Task: estimate the HSE result for SrGd2O4 (Pnma, No. 62).
Answer: calculated E_g (direct) 5.07 eV

Q: What does r²SCAN give for klockmannite CuSe (P63/mmc, No. 194)?
A: The calculated band-gap energy is 0.00 eV.

Q: What does r²SCAN give for Ti3Nb2C4 (C2/m, No. 12)?
A: The atomic volume is 11.7 Å³ per atom.

Task: estimate the GGA-PBEsol result for Pd4Cu3Al2 (107) (I4/mmm, No. 139).
Answer: E_surf 1.73 J/m²

Task: estimate the r2SCAN+rVV10 result for GdSbTe3 (Pnma, No. 62).
Answer: bulk modulus K 37 GPa

Task: estimate the r²SCAN result for Ba6AgO2 (100) (C2/c, No. 15).
Answer: workfunction 2.36 eV

Q: What does r2SCAN+rVV10 give for Ga4SnSb2S (112) (I-42m, No. 121) (remark: may be polar)?
A: The E_surf is 0.75 J/m².

Q: What does r²SCAN give for the (001) surface of Li2CaGeO4 (I-42m) (remark: may be polar)?
A: The E_surf is 2.12 J/m².

Task: estimate the r2SCAN+rVV10 result for the (010) surface of Sr3CaN2Cl2 (Cm).
Answer: E_surf 1.00 J/m²

Task: estimate the HSE result for Ge2SiSe6 (C2/c).
Answer: calculated E_g (direct) 1.99 eV

Task: estimate the r2SCAN+rVV10 result for HgSn3SbAs (210) (P21/m, No. 11).
Answer: E_surf 0.51 J/m²

Task: estimate the HSE06 with spin-orbit coupling where it matters, at 300 K result for Ba6Y2Ga4O15 (P2/c, No. 13).
Answer: HSE06 electron DOS mass 0.45 m0

Task: estimate the r²SCAN result for Sc3Te2Se2 (C2/m).
Answer: theoretical density 5.10 g/cm^3, formation energy with respect to competing phases 19 meV atom⁻¹ and DOS at the Fermi level 0.33 per eV per atom

Q: What does r²SCAN give for the (011) surface of BaMg11Au (C2/m)?
A: The E_surf is 0.76 J/m².

Q: What does r2SCAN+rVV10 give for K2GeAs2 (Ibam)?
A: The formation energy is -0.51 eV per atom.

Q: What does GGA-PBEsol give for Ni2Pd3 (C2/c, No. 15)?
A: The mean spin polarisation of the phonon-limited current is 77 %, the highest spin polarisation of the phonon-limited conductivity along any direction is 82 %, the magnitude of the average transport spin polarization (electron–phonon scattering only) is 77 % and the phonon-limited resistivity along the most conductive direction at 300 K is 2.63 micro-ohm cm.